Computed values

Sn2Ta [#181]; LDA (remark: doubtful: it includes the strain energy of another functional's geometry); energy relative to the Fddd structure 100.0 meV/atom
Sn2Rh [#62]; BEEF-vdW (remark: doubtful: it includes the strain energy of another functional's geometry); energy relative to the Fddd structure 55.46 meV/atom
Sn2Nb [#181]; AM05 (remark: doubtful: it includes the strain energy of another functional's geometry); energy relative to the Fddd structure 6.210 meV/atom
In2Ag3 [#164]; LAK (remark: doubtful: it includes the strain energy of another functional's geometry); energy relative to the Fddd structure -44.56 meV/atom